DFT results

| formula | space group | case | theory | remark | result |
|---|---|---|---|---|---|
| Ce:ZrO<sub>2</sub> in the antipolar Pbca phase, 12.5 cation% Ce | - | on a (111) polar-phase template at 0% epitaxial strain, in its own energetically favored orientation, one Zr<sub>28</sub>Ce<sub>4</sub>O<sub>64</sub> quasirandom configuration | DFT-LDA | not checked against measurements | pseudocubic short-axis length 5.059 Å; intermediate axis length of the pseudocubic unit cell 5.092 Å; largest of the three pseudocubic cell lengths 5.239 Å |
| alpha-Al2O3 | R-3c | Y on Al's site next to Zn on Al's site, in its lowest form at each charge | r2SCAN meta-GGA | not checked against measurements | Ω<sub>rel</sub> for q = +1 with E<sub>F</sub> at the valence-band maximum 17.3 Å³; ΔV<sub>rel</sub> (q = +1, E<sub>F</sub> = E<sub>C</sub>) 25.2 Å³ |
| bare Ge(100), with buckled dimers (p(2×2)) | - | reaction MgCp2 → Mg(C5H5)* + C5H5* (dissociative adsorption), 1.28 nm² cell | RPBE//r2SCAN+rVV10 | not checked against measurements | adsorption energy before reaction (negative if bound) 0.32 eV; product energy referenced to the separated reactants 0.92 eV; energy of reaction from isolated reactants to product, at the best site identified 0.20 eV |
| ligand-exchange intermediate for RhCl(CO)<sub>2</sub>(g) + Ga(CH<sub>3</sub>)<sub>3</sub>(g) → Rh(CH<sub>3</sub>)(CO)<sub>2</sub>(g) + Ga(CH<sub>3</sub>)<sub>2</sub>Cl(g) | - | on the singlet surface, new bonds made with the old ones still present | ωB97X-D3(BJ) | - | entropy difference ΔS vs. free reactants (298 K, 1 bar) -182.7 J/(mol K); length of the additional Rh-Ga bond between the two reactants 2.61 Å; MBO(Rh–Ga) for the additional bond between reactants 1 and 2 0.23; Hirshfeld charge of the first reactant fragment 0.02 e |
| RhSi | Pnma | La migration by the vacancy mechanism, on Si's site, paired with a vacancy of Si, axes b < a < c, rich limits set by the pure elements or spontaneous vacancies, ignoring other compounds | RPBE on r2SCAN geometries | the same calculation in r2SCAN missed its lab check; may not be converged with the cell's size; diffusion in real samples may be far faster | diffusion activation energy at the equilibrium vacancy concentration under Rh-rich conditions 1.33 eV; diffusion activation energy at the equilibrium vacancy concentration under Si-rich conditions 2.91 eV |
| gas-phase ion-pair formation e⁻ + Zr(OMe)4(PH3) → Zr(OMe)3(PH3)⁺ + OCH3⁻ + e⁻ | - | - | ωB97M-V//ωB97X-D3(BJ) | not checked against measurements | E<sub>th</sub> (thermochemical, 0 K) 7.89 eV |
| monoclinic (P21/c) HfO<sub>2</sub> with Se on 1.56% of the anion sites | - | Hf<sub>32</sub>O<sub>63</sub>Se cell at its equilibrium lattice parameters | DFT-LDA | not checked against measurements | one third of the trace of the optical dielectric tensor 5.16 |
| HfSi<sub>2</sub> (hafnium silicide) | Cmcm, orthorhombic | unsupported (110) film with a thickness of 0.83 nm, made, atomic layers: 14, termination: Si on both faces, as-cut spacing to next Si layer: 0.38 Å, temperature: 300 K, transport direction: [1-10] | PBEsol on rescaled r2SCAN geometries | not checked against measurements | G<sub>ball</sub>/W 2.74 G₀/nm; Sharvin conductance per unit cross section G<sub>Sh</sub>/A 0.257 ×10¹⁵ S/m²; specific ballistic conductance (G/A) divided by its bulk value 0.996; conductivity normalised by its bulk value at the same constant τ 0.598 |
| aminated monoclinic HfO<sub>2</sub>(001) (bridging NH<sub>2</sub>: 3.8 nm⁻², bridging OH: 3.8 nm⁻²) | - | surface Hf atom (bonded to 5 O and N, and to F of the adsorbate; 1.3 Å below the adsorbate-free surface's top heavy atom) beside reacted F2 (split into F (on N) and F (on Hf)), adsorption density 0.95 nm⁻² | r2SCAN on r2SCAN+rVV10 geometries | the surface is metastable, as it has a lower form; other products may be lower | ground-state partial charge on Hf from Bader analysis 2.62 e; Bader atomic charge q(Hf) in the core-hole final state, hole charge counted 2.77 e |
| cubic In<sub>2</sub>O<sub>3</sub> | - | Se replacing O (SeO), spin-polarized, total moment 1 μB at charge state +3 and 0 μB at charge state +2, not the lowest-energy structure but a metastable one at charge state +3 | DD-r2SCAN | it has rearranged away from the named sites; one charge is never the lowest (negative U) | ΔQ in the one-dimensional configuration coordinate diagram (+3/+2) 2.87 amu^½ Å; maximum displacement of any atom between the q = +3 and q = +2 geometries 0.21 Å |
| Al(CH<sub>3</sub>)<sub>2</sub>Cl + GeH<sub>2</sub> → Al(GeH<sub>2</sub>Cl)(CH<sub>3</sub>)<sub>2</sub> (insertion, gas phase) | - | - | PW6B95-D3(BJ)//ωB97X-D3(BJ) | the bond is only partly broken in the product | molar reaction enthalpy Δ<sub>r</sub>H at T = 298 K -114.8 kJ/mol |
| SiH<sub>3</sub>SiH<sub>2</sub>SiH<sub>2</sub>–H bond-breaking step Si<sub>3</sub>H<sub>8</sub>* → SiH<sub>3</sub>SiH<sub>2</sub>SiH<sub>2</sub>* + H* on Si-terminated NbSi<sub>2</sub>(10-12) with 3.9 N(CH<sub>3</sub>)<sub>2</sub> nm⁻² preadsorbed | - | slab area 1.53 × 10⁻¹⁴ cm² per cell | harmonic transition-state theory on rev-vdW-DF2 | this method missed its lab check on clean surfaces' barriers; the layer rearranges into a higher form than its reference, and a lower one may exist; an adsorbate has partly split; an adsorbed state may be short-lived; the surface itself rearranges | 300 °C reverse rate constant per site at unit coverages, log10(k/s⁻¹) 7.0 |
| amorphous In-Zn oxide (In:Zn = 5:1) | - | In atom (bonded to 5 O; 3.56 Å from the defect) at interstitial H (charge -1; as a hydroxyl; nearest metals Zn at 2.5 Å, Zn at 2.6 Å, In at 2.7 Å, In at 2.7 Å and In at 2.8 Å) | r2SCAN meta-GGA | such values missed their lab check, which had only other elements; a learned potential made the glass; it may ionize in a larger cell; metals trap two of the electrons, and in HSE06 such forms are almost never as stable as charge +1 | quadrupole coupling constant C_Q of ¹¹⁵In 135 MHz; EFG asymmetry parameter η 0.16 |
| (101)-oriented alpha-cristobalite SiO<sub>2</sub> with 4.9 surface NH<sub>2</sub> sites per nm² | - | band of the N-H stretch of weakly hydrogen-bonded NH2 bonded to Hf and Si (the higher in wavenumber of 2 such; one mode per cell) at the reacting site after the step N-H* + Hf(NEtMe)4 → N-Hf(NEtMe)3* + HNEtMe, computational cell 1.6 nm² in area | r2SCAN+rVV10 | such values missed their lab check in r2SCAN+rVV10; one of several forms of this termination; the product may have lower forms; rough for a hydrogen-bonded group | fundamental frequency in the Morse oscillator model 3286 cm⁻¹ |
| BN | F-43m | Si on B's site next to a vacancy of N, charge +1, spin 1/2, about Cs symmetry, nucleus: B with 4 N at 1.54 to 1.57 Å, 2.54 Å from the atom with the most spin, mean of 2 alike | PBEsol on HSE06 geometries | - | isotropic hyperfine parameter a for ¹¹B 5.47 MHz; axial part b of the boron-11 hyperfine tensor (where A∥ = a + 2b) 0.82 MHz; e²qQ/h for ¹¹B -0.26 MHz; spin density integrated over the atom's Voronoi cell 0.005 electrons |
| adsorbed SiH<sub>3</sub>Cl → adsorbed SiH<sub>3</sub> + adsorbed Cl on Ni/Si-terminated NiSi(111) bearing 1.9 acac ligands per nm² | - | 1.54 nm² cell, acac: acetylacetonate | rev-vdW-DF2 | this method missed its lab check on clean surfaces' barriers; getting through the layer probably has a higher barrier | energy barrier for the surface reaction from the adsorbed initial state 0.16 eV; activation barrier for the back reaction starting from separately adsorbed products 1.25 eV; apparent activation energy relative to the gas-phase reactant -0.30 eV |
| Ti diffusion along the Σ13 (31-40)[0001] symmetric tilt grain boundary in hcp Ru | - | - | DFT (PBEsol) | the same calculation in r2SCAN missed its lab check | segregation energy from the energetically most favorable site in bulk ruthenium (negative if exothermic) -0.87 eV |
| intermetallic NbAl<sub>3</sub> | I4/mmm, tetragonal | interstitial S diffusion | r2SCAN meta-GGA | not checked against measurements; reaching this path from the most stable site may cost more | migration barrier for 3D diffusion without ZPE correction 1.20 eV; ZPE-corrected migration barrier for 3D diffusion 1.16 eV |
| pristine copper (111) substrate | - | O atom (bonded to C and Si; one of 3 alike) of intact adsorbed Si(OEt)4, adsorption density 0.67 nm⁻² | r2SCAN ΔSCF on r2SCAN+rVV10 geometries | its lab check passed, but had no case like this | O 1s binding energy (referenced to the Fermi level, calibrated to one measured line) 532.70 eV |
| the aqueous cleavage of the Si-Si bond of SiH2-Si on an edge of a ten-atom cage cut from silicon and capped with H, as on a (100) face (a cluster model of silicon) by water (helped by NH3) | - | 3 further explicit waters, etchant at 1 mol/L, direct path with no adduct | B3LYP-D4/C-PCM | this method missed its lab check | rise in G at 25 °C evaluated between the same two points as the ωB97M-V barrier 95.3 kJ/mol |
| reaction SiH3Cl* → SiH2Cl* + H* on Si-terminated CoSi2(111) precovered with 2.7 Me-amd per nm² | - | 1.49 nm² cell, Me-amd: N,N'-dimethylacetamidinate | r2SCAN+rVV10//rev-vdW-DF2 | the same calculation in rev-vdW-DF2 missed its lab check on clean surfaces' barriers; the layer rearranges into a lower form than its reference; the layer has a lower arrangement that the search missed; DFT didn't follow the whole path | activation barrier for the back reaction starting from separately adsorbed products 1.73 eV |
| a-Ga-Zn-O (cation ratio Ga:Zn = 1:1) | - | O atom (neighbours Ga at 1.83 Å (which has 4 O), Ga at 1.93 Å (4 O), Ga at 1.97 Å (4 O); 2.11 Å from the defect) at an O vacancy (charge +2; the missing O was bonded to 2 Ga and 1 Zn; nearest metals Ga at 1.8 Å, Zn at 2.5 Å, Ga at 2.6 Å, Ga at 2.7 Å and Ga at 3.4 Å), smeared by 1 eV, energy axis anchored to the peak position measured for ZnO | LAK with a full core hole on r2SCAN geometries | not checked against measurements; a learned potential made the glass; includes a lasting rearrangement of the glass | O K-edge XAS peak cross-section (1st of 3 peaks) 1.15 Mb; O K-edge absorption cross section at the 2nd of 3 peaks 0.94 Mb; peak absorption cross section σ<sub>peak</sub> at the oxygen K edge (3rd peak out of 3) 0.39 Mb |
| *CH<sub>3</sub>OH → *CH<sub>3</sub>O + *H on Ir(211) predosed with fluorine to 12.8 atoms nm⁻² | - | slab area 1.09 × 10⁻¹⁴ cm² per cell | RPBE//rev-vdW-DF2 | the barrier may be far too high, as the path may not begin at the reactant's lowest pose | energy barrier for the surface reaction from the adsorbed initial state 2.30 eV; transition-state destabilisation relative to the clean surface, both energies referenced to the gas (positive = less stable) 0.97 eV |
| freestanding (111)-oriented monoclinic Hf<sub>0.5</sub>Zr<sub>0.5</sub>O<sub>2</sub> (P21/c) thin film with a thickness of 6 cation layers | - | Hf and Zr in alternate planes, bare, 2 Y on Hf sites and 1 O vacancy per 49 Å² cell, dopants in the second cation layer | r2SCAN+rVV10 | this method missed its lab check | E<sub>seg</sub> (vs. film center, negative = favorable) -0.601 eV per Y |